Ni₃Ta (space group P6₃/mmc, No. 194), neutral antisite tantalum on the nickel sublattice (Ta_Ni), 24-site supercell, μ_Ni at the Ni-rich limit / mBEEF (remark: doubtful: it includes the strain energy of another functional's geometry) / formation energy 2.86 eV